Computed values

We ran PBE0-D3(BJ)/SMD//B3LYP-D4 on the aqueous-phase oxidation of SiF-Si at its Si-Si bond (corner site, H-passivated Si10 cluster, (111) model) by ClO⁻ (multistep oxidation in 1 M etchant with 3 extra explicit solvent waters) (remark: this method missed its lab check; the change with temperature is unreliable; the vibrations don't confirm a saddle; only the oxidant's O transfer was searched, and its Cl transfer may be much faster) and found that its log10(k_Eyring/s⁻¹) per bond at 80 °C with 1 mol/L etchant is 4.5.